Computed values

We ran rev-vdW-DF2 on COOH adsorbed on Ru(0001) precovered with 1.9 chd per nm² (1.59 nm² cell, chd: 1,3-cyclohexadiene) (remark: this method missed its lab check on clean surfaces; the clean surface's cell may differ in width) and found that its adsorption energy difference from the bare surface (positive if weaker) is 0.01 eV.